Calculated properties

We ran a mean-field microkinetic model on rev-vdW-DF2 (worse than guessing on published processes) on thermal ALD of ScSi on Sc/Si-terminated ScSi(010) (axes c < a < b) from ScCp3, then SiH4 (doses: 10 Pa for 2 s then 100 Pa for 10 s, with 5 s purges) (remark: this model missed its lab check; the model has no silicide that is richer in Si; the precursor already loosens a ligand as it lands; the model has no sink for the precursor's carbon, so any that stays limits growth; no growth of ScSi; that may be false, as this functional puts deposition too far uphill) and found that its net per-cycle Sc growth at 100 °C is 0.00 atoms/nm².